First-principles data

r2SCAN with semicore states predicts that an O atom (bonded to 3 In and 1 Zn at 1.95 to 2.45 Å) in a-InGaZnO4 (cooling rate 3 K/ps) (quenched structure 2, no defects) (remark: such values missed their lab check; a learned potential made the glass) has a C_Q(¹⁷O) of -2.73 MHz.